Simulation summary

When the etch step (*O)2HfF2 + HCl(g) → (*O)HfClF2···*OH (HCl adding across the Hf-O back bond; once the site has reacted with 1 HF; Hf in place of the reacting Si atom; the site also has a dative bond to *OH) on SiO₂(101) surface in the α-cristobalite phase with a silanol number of 4.9 OH/nm² (single silanols) (A_cell = 1.63 nm²) is calculated with r2SCAN+rVV10, the ΔZPE‡ (relative to the adsorbed state) is -0.06 eV, the ΔZPE (separated reactants → TS) is 0.00 eV, the ZPE correction to E_ads (before reaction) is 0.06 eV and the zero-point energy difference, product minus isolated reactants is 0.13 eV.
We ran r2SCAN+rVV10 on one V atom on unsupported monolayer h-BN with a hole formed by removing one N and its three neighbours, its 6 rim atoms each bonded to one H (remark: not checked against measurements) and found that its permeation barrier across the sheet, referenced to the landing site is 0.92 eV.
We ran HSE06 on r2SCAN geometries on diamond-structure Ge (Fd-3m) in which N replaces 1.56% of the atoms (N_N = 6.8×10²⁰ cm⁻³) (non-SOC calculation, ordered array of neutral impurities, host at its undoped r2SCAN lattice constants, conduction band edge defined at L) (remark: not checked against measurements; the band edge that is followed isn't the host's outermost in this method) and found that its computed band gap E_g of the undoped host is 0.734 eV.
When the Σ11 (441)/(-2-25)[1-10] asymmetric tilt grain boundary in CsCl-type IrAl is calculated with r2SCAN, the radius of the largest empty sphere, measured to the nearest atom center is 2.08 angstrom.